DFT results

We ran SevenNet-0 (machine-learned potential) on Ir3CuAl4 (P4/mmm) and found that its second-order elastic constant C44 is 37.77 GPa, its VRH Poisson's ratio is 0.427, its polycrystalline longitudinal elastic wave velocity v_l is 4.365 km/s, its aggregate shear-wave velocity V_S is 1.557 km/s and its Θ_D (elastic) is 220.7 K.
We ran GGA-PBEsol on Ga2Al2PSb3 (P3m1) and found that its second-order elastic constant C44 is 26.12 GPa, its VRH Poisson's ratio is 0.268, its H_V (empirical estimate) is 4.822 GPa, its polycrystalline longitudinal elastic wave velocity v_l is 4.667 km/s, its aggregate shear-wave velocity V_S is 2.628 km/s and its Θ_D (elastic) is 292.1 K.